DFT results

Calculations on the neutral vanadium vacancy in TaNb2VN4 (tantalum niobium vanadium nitride) (space group P-6m2) (pure-element reservoirs, 32-atom supercell) with optB86b-vdW (remark: doubtful: it includes the strain energy of another functional's geometry) yield a formation energy of 4.38 eV.